SrSnC [Ama2, #40] / DFT (r2SCAN) / heat of formation -0.51 eV per atom
Fe2CoGa5 [P4/mmm, #123] / DFT (r2SCAN) / heat of formation 0.01 eV per atom
TaRh [P4/mmm, #123] / DFT (r2SCAN) / heat of formation -0.50 eV per atom
Ti4Mn [I4/m, #87] / DFT (r2SCAN) / heat of formation -0.04 eV per atom
InAl4As5 [P21, #4] / r2SCAN+rVV10 / heat of formation -0.55 eV per atom
wurtzite-stannite copper cadmium germanium sulfide / DFT (r2SCAN) / heat of formation -0.52 eV per atom
indium orthovanadate-III / r2SCAN+rVV10 / heat of formation -2.31 eV per atom
ScGaHfO5 [I4/mmm, #139] / DFT (r2SCAN) / heat of formation -3.10 eV per atom